Calculated properties

1. amorphous SiO₂ surface with an OH density of 4.1 nm⁻², reaction C11H19O2* + H2 → Hthd + H* at a full inhibitor layer of 2,2,6,6-tetramethyl-3,5-heptanedione (enol) (bound by Hthd + OH* → C11H19O2* + H2O; 1.4 per nm²), 1.45 nm² supercell, gas pressure 10 Pa: transition-state theory on HSE06-D3(BJ)//r2SCAN+rVV10 (remark: r2SCAN+rVV10 missed its lab check on layers' densities and losses; one patch of a glass that a learned potential made; the loss may only thin the layer; the reference surface relaxed to a lower form; the slab has a lower form) log10 of the net rate per site in s⁻¹, ignoring competing reactions (150 °C) -20.6, log10 of the net rate per site in s⁻¹, ignoring competing reactions (250 °C) -16.2, log10 of the net rate per site in s⁻¹, ignoring competing reactions (350 °C) -13.2, log10 of the net rate per site in s⁻¹, ignoring competing reactions (450 °C) -11.1
2. clean Ru(0001), reaction Ru(tmm)(CO)3 → Ru(tmm)(CO)2* + CO* (Ru(tmm)(CO)3 = tricarbonyl(trimethylenemethane)ruthenium) at a full inhibitor layer of (dimethylamino)trimethylsilane (bound by SiMe3(NMe2) → SiC5H14N* + ½ H2; 1.9 per nm²), less one molecule per cell,, 1.57 nm² supercell, gas pressure 10 Pa: transition-state theory on optB88-vdW//r2SCAN+rVV10 (remark: not checked against measurements; no saddle was found; the product can fall back, so it assumes a further step that takes 1 s; the products lie above the transition state; with estimated vibrations) log10 of the net rate per site in s⁻¹, ignoring competing reactions (150 °C) -2.4, log10 of the net rate per site in s⁻¹, ignoring competing reactions (250 °C) -1.9, log10 of the net rate per site in s⁻¹, ignoring competing reactions (350 °C) -1.6
3. amorphous Si3N4 with 4.3 F and 4.3 NH per nm², reaction HfCl4 → HfCl3* + Cl* (opening one of the surface's Si-N bonds), 1.16 nm² cell, gas at 10 Pa: transition-state theory on ωB97M-V//r2SCAN+rVV10 (remark: r2SCAN+rVV10 missed its lab check on sticking probabilities; its edge-sharing tetrahedra may be unusually reactive; one patch of a glass that a learned potential made; the product can fall back, so it assumes a further step that takes 1 s; the saddle covers only part of the step; the slab has a lower form; with estimated vibrations) log10 of the net rate per site in s⁻¹, ignoring competing reactions (150 °C) -8.0, log10 of the net rate per site in s⁻¹, ignoring competing reactions (250 °C) -9.2, log10 of the net rate per site in s⁻¹, ignoring competing reactions (350 °C) -9.9, log10 of the net rate per site in s⁻¹, ignoring competing reactions (450 °C) -10.5